DFT results

Crystal; Symmetry; Method; Remark; Magnetic moment [μB/atom]
yttrium hafnate pyrochlore; -; PBE0; -; 0.00
Sc3S4; I-43d, cubic; r2SCAN; -; 0.00
Cu2SeS; R3m, rhombohedral; r2SCAN+rVV10; -; 0.00
Bi4TaO4(AsO4)3; P-4, tetragonal; r2SCAN+rVV10; -; 0.00
GaSi2Se; P3m1, trigonal; r2SCAN+rVV10; -; 0.00
Pd3Si2; Cmcm, orthorhombic; r2SCAN; -; 0.00
Cu2ZnSiTe2S2; C2; r2SCAN; -; 0.00
sodium orthoniobate; C2/c, monoclinic; r2SCAN+rVV10; -; 0.00
berlinite (AlPO4); P3121; r2SCAN; -; 0.00
LaSn6Ru3IrTe6; R3, rhombohedral; r2SCAN; -; 0.00
ScHf3; P6_3/mmc, hexagonal; r2SCAN; -; 0.00
NdCu2Ga2; I4/mmm, tetragonal; r2SCAN; 4f moments left out; 0.00
B-tantalum pentoxide; -; r2SCAN; -; 0.00
trimanganese silicide; Pm-3m, cubic; r2SCAN; -; 0.39
Sc17Ti18N36; I-4m2, tetragonal; r2SCAN; -; 0.00
NaAg3Ti2S6; P31m, trigonal; r2SCAN+rVV10; -; 0.00
RuPt2; P63/mmc; r2SCAN; -; 0.00
Mg4HgCd3Zn4As8; C2/c, monoclinic; r2SCAN; -; 0.00
Be4Si2C5; P-3m1, trigonal; r2SCAN; -; 0.00
GaSi4C4N; R3m, rhombohedral; r2SCAN; -; 0.00
iron vanadate; C2/m, monoclinic; r2SCAN+U; -; 0.00
TaAu2; I4/mmm; r2SCAN+rVV10; -; 0.00
zinc-blende ZnSe; F-43m, cubic; r2SCAN+rVV10; -; 0.00
MgZn2O3; P3m1, trigonal; r2SCAN; -; 0.00